Crystal	Space group	Case	Theory	Remark	Result
Ga32As31	P-43m	(110) slab	PET-MAD, on structures that it relaxed and DFT didn't	on the Ga8As7 side of (110), next to As and Ga	energy of H2's fragments side by side by a learned potential, which relaxed the structures -0.47 eV
K5Mo4AsO16	P-1	-	r2SCAN meta-GGA	-	shear modulus 15 GPa; Young's modulus 40 GPa
Zn11I2O18	P-3	-	r2SCAN meta-GGA	-	shear modulus 28 GPa; Young's modulus 78 GPa
ScFeSi	Pnma	-	r2SCAN meta-GGA	-	volume 15.4 Å³ per atom
NaMgN	P4/nmm	-	r2SCAN meta-GGA	-	calculated least direct gap 1.44 eV
Y6RhSe5	C2/m	(11-1) surface	r2SCAN meta-GGA	-	surface energy 0.79 J/m²
BaSn2O5	C2/c	(100) surface	G₀W₀@r2SCAN, with the vacuum from r2SCAN	-	ionisation energy by G0W0 5.23 eV; electron affinity by G0W0 1.51 eV
GaTaMo2Te3	P2_1/m	-	r2SCANh	-	calculated least direct gap 0.45 eV; density 7.49 g/cm³; energy above competing phases 125 meV/atom